Computed values

Compound & System & Method & Remark & C_Q(¹⁷O) [MHz] \\
\hline
amorphous InGaZnO4 & O atom (bonded to 1 Ga and 2 Zn; to 1 Ga and 3 Zn without the defect; 3.96 Å from the defect) at an O vacancy holding one H (charge +1; as H on metal; the missing O was bonded to 1 In, 1 Ga and 2 Zn; nearest metals Ga at 1.9 Å, Zn at 2.3 Å, Zn at 2.4 Å, In at 2.5 Å and Zn at 3.2 Å) & HSE06 on r2SCAN geometries & such values missed their lab check; a learned potential made the glass; the sign means little, as η is near 1 & 5.35 \\